## TiHfCO (space group P4/mmm)
PBEsol results
incompressibility: 255 GPa

## tetragonal Ta1 Ti1 W2 (space group P4/mmm, #123)
PBEsol results
lowest zone-center optical phonon frequency (negative if imaginary): 116.0 cm^-1
e-ph resistivity at 300 K (I ∥ ab): 12.53 micro-ohm cm
phonon contribution to the c-axis resistivity at 300 K: 11.67 micro-ohm cm
electron-phonon coupling constant λ: 0.722
300 K electron mean free path: 4.498 nm